Simulation summary

r²SCAN gives diffusion of interstitial sulfur in Al3 Ru2 (I4/mmm) (top of the in-plane migration barrier, (001) plane, S in a 3Al+2Ru environment, host Al off-lattice) a vibrational energy ħω of S in the fixed host (lower of two modes across the path) of 60 meV and a vibrational energy ħω of S in the fixed host (higher of two modes across the path) of 68 meV.